DFT results

When vanadium tetrafluoride in #43 is calculated with r2SCAN+U+rVV10, the ΔHf is -2.97 eV atom⁻¹. In the lab, VF4 (hexagonal) shows a formation enthalpy of -1403.3 kJ/mol (298 K).